First-principles data

At the r²SCAN+U and HSE06 level, K₂Co(SeO₄)₂·2H₂O (P1̄) shows a total (electronic + ionic) dielectric constant of 5.9.
According to r²SCAN and r²SCAN+rVV10, bismuth bromide (C2/m) has a total (electronic + ionic) dielectric constant of 11.6.